First-principles data

HSE predicts that diffusion of the pair of substitutional Ge and a vacancy on Si sites along the Σ5 (001) twist grain boundary in diamond-cubic Si (in the 0 charge state) (remark: not checked against measurements; a lower path may exist) has a migration barrier along [-130] of 2.61 eV.
PBEsol on rescaled r2SCAN geometries gives a free-standing 2.39 nm thick (0001) film of MoP (P-6m2) (15 atomic layers, both faces Mo-terminated) (remark: this method missed its lab check on elements' work functions) a work function Φ of 4.17 eV.
LAK on r2SCAN geometries gives an In atom (bonded to 5 O; 3.57 Å from the defect) at an O vacancy holding one H (charge +1; as H on metal; the missing O was bonded to 3 In; nearest metals In at 2.0 Å, In at 2.1 Å, In at 2.2 Å, In at 3.7 Å and In at 3.7 Å) in amorphous InGaO_x (In/Ga = 3/1) (remark: such values missed their lab check, which had only other elements; a learned potential made the glass) a ¹¹⁵In nuclear quadrupole coupling constant (C_Q) of -263 MHz.
r²SCAN gives oxygen-vacancy–hydrogen complex near the interface of an amorphous HfO2 film on amorphous InGaZnO4 (a-HfO2 side of interface 1, d = 1.1 Å) (remark: one site in one model; a nearby site is lower; a lower state of another sort isn't counted; a lower structure may be missing; the passivant doesn't stay bonded at the defect; includes a wider rearrangement of the stack; not checked against measurements) a reaction energy for defect passivation using H2 molecules as source or sink of atoms, Fermi level at the middle of the amorphous InGaZnO4 band gap (exothermic negative) of -3.67 eV.
r2SCAN+rVV10 predicts that a neutral Al atom on Ga's site in H-covered GaN(000-1) (H on three top atoms in four, 1.05 nm² cell) (remark: this method missed its lab check) has a ΔE_seg(L6→L2), negative for favourable segregation of -0.03 eV and a fourth-layer segregation energy, referenced to the sixth layer, negative if favourable of 0.00 eV.
HSE06 on r2SCAN geometries gives an O atom (bonded to 2 In and 2 Zn; 3.83 Å from the defect) at an O vacancy (charge +2; the missing O was bonded to 1 In and 2 Ga; nearest metals Ga at 2.1 Å, In at 2.4 Å, Ga at 2.5 Å, Ga at 3.2 Å and Ga at 3.4 Å) in amorphous phase of In-Ga-Zn-O with 1:2:1 cation stoichiometry (remark: such values missed their lab check; a learned potential made the glass) a ¹⁷O C_Q of -2.30 MHz.
r2SCAN with a full core hole predicts that an O atom (neighbours Ga at 1.98 Å (which has 5 O), In at 2.16 Å (4 O), In at 2.22 Å (6 O), In at 2.32 Å (6 O)) in amorphous InGaZnO4 cooled from the melt at 3 K/ps (defect-free, quenched sample 2, rearranged to a lower-energy structure, broadened by 1 eV, energy axis aligned to the experimental ZnO peak) (remark: not checked against measurements; a learned potential made the glass) has an O K-edge σ_abs at peak 1 of 3 of 0.91 Mb, an oxygen K-edge photoabsorption cross section at peak 2 of 3 of 0.85 Mb and an O K-edge XANES intensity at the top of peak 3 of 3 (as a cross section) of 1.06 Mb.
scalar-relativistic r2SCAN predicts that a pair of neutral Ca and Os atoms in vacuum (state: lowest found, ratio: interaction energy / unscreened nuclear repulsion energy) (remark: not checked against measurements; lacks spin-orbit coupling, which matters here) has a Coulomb screening factor for atoms 1.6 Å apart of 0.000377, a Coulomb screening factor for atoms 1.8 Å apart of 2.85e-05, a Coulomb screening factor for atoms 2 Å apart of -0.000115 and a Coulomb screening factor for atoms 2.2 Å apart of -0.000182.
HSE gives an O atom (bonded to 2 Si at 1.58 to 1.80 Å with an angle of 132°; 0.0 Å from the defect's centre; 5.8 Å into the amorphous SiO2 from the interface) at an O dangling bond (backed by one Si) (charge -1; 5.8 Å into the amorphous SiO2 from the interface) in a stack of Si(110)–SiO2 interface (remark: one small model of the interface; atoms move off their sites) a ground-state intrinsic atomic orbital (IAO) charge on the oxygen atom of -0.94 e.
HSE06 ΔSCF on r2SCAN+rVV10 geometries predicts that a Si atom (in a molecule with no bond to the surface; bonded to 3 Cl and Si; one of 2 alike) of intact adsorbed Si2Cl6 on a-SiO2 with OH coverage of 4.1 nm⁻² (0.69 nm⁻² coverage) (remark: not checked against measurements; one small patch, and a learned potential made the glass; the surface is metastable, as it has a lower form) has a Si 2p3/2 core-electron binding energy shift (ΔCEBE) relative to Si bound to 3 Cl and Si in an isolated Si2Cl6 molecule of -0.56 eV.
r²SCAN predicts that a Ga atom (neighbours O at 1.79, 1.86, 1.88 and 1.88 Å; nearest metal Zn at 2.83 Å; 2.54 Å from the defect) at interstitial H (charge 0; as H on metal; nearest metals Ga at 1.8 Å, Ga at 2.5 Å, Zn at 2.7 Å, Zn at 3.1 Å and Zn at 3.3 Å) in amorphous phase of In-Ga-Zn-O with 1:3:6 cation stoichiometry (remark: a learned potential made the glass; this form is never the stable one in HSE06) has a s-like net spin within the atom's PAW radius of -0.002 electrons, a n_p↑ − n_p↓ within the atomic PAW sphere of -0.003 electrons and a d component of the site-projected spin magnetisation (PAW sphere) of 0.001 electrons.
LAK on r2SCAN geometries gives an In atom (neighbours O at 2.07, 2.10, 2.13, 2.14 and 2.36 Å; nearest metal Ga at 3.13 Å; 4.28 Å from the defect) at an O vacancy (charge +1; the missing O was bonded to 1 In, 1 Ga and 2 Zn; nearest metals Zn at 1.8 Å, In at 2.0 Å, Zn at 2.3 Å, Ga at 2.5 Å and Zn at 3.2 Å) in amorphous phase of In-Ga-Zn-O with 1:1:2 cation stoichiometry (remark: not checked against measurements; a learned potential made the glass; it may ionize in a larger cell; the isotropic part lacks core polarization; this form is never the stable one in HSE06) a ¹¹⁵In isotropic hyperfine coupling constant of 60.8 MHz, a smallest-magnitude principal value of the ¹¹⁵In hyperfine tensor of 59.7 MHz, a ¹¹⁵In A-tensor principal value (middle by absolute value) of 60.5 MHz and a largest-magnitude principal value of the ¹¹⁵In hyperfine tensor of 62.3 MHz.
r2SCAN+rVV10 gives Sc-doped wurtzite AlN with Sc on 25% of cation sites (zero external stress, single Al36Sc12N48 SQS cell, lowest-lying free (unconstrained) switching path found, 48-f.u. cell) (remark: not checked against measurements) a ΔE_sw (switching barrier) of 75.2 meV per formula unit.
r²SCAN predicts that O at an interstitial site in amorphous In-Ga-Zn oxide (In:Ga:Zn = 5:1:6 at. ratio) (charge 0, as a peroxide ion, with O bonded to In at 2.24 Å, In at 2.31 Å, Zn at 2.42 Å, and O bonded to In at 2.20 Å, In at 2.31 Å, In at 2.35 Å) (remark: a learned potential made the glass) has an O–O bond length of 1.483 Å, a highest harmonic vibrational frequency of the defect atoms (host fixed) of 872 1/cm and an average Bader effective charge of the O in question of -0.71 e.
GGA-PBEsol gives interstitial Ni (Ni_i) diffusion in wurtzite GaN (path: the lowest for long-range travel within one plane, charge +2) (remark: a rival form or path lies close; the supercell may bias an open shell's anisotropy; not checked against measurements) a ∂E_m/∂ε_biax in the (001) plane, tensile strain positive of -56 meV/%, a lowest (signed) strain coefficient of the migration energy among orientations, under uniaxial tension along [100] of -38 meV/% and a max. dE_m/dε over orientations (uniaxial stress ∥ [100], tensile ε > 0) of 19 meV/%.
HISS gives threefold-coordinated Si atom bonded to two Si and one O, close to the interface of HfO2/SiO2 on Si(001) (0.5 Å into the Si from interface 4, the lower (001) face of Si against SiO2, total charge 0, reaction: among the atoms of Si-H + HF, a step that breaks Si-H, O-H and Hf-F and forms Si-F, Hf-H and H-H) (remark: one path at one site in one model; not checked against measurements) a final-state energy minus the summed energies of the separate neutral passivated site and gas-phase HF molecule of -1.38 eV and a reaction energy from isolated reactants to isolated products of -1.22 eV.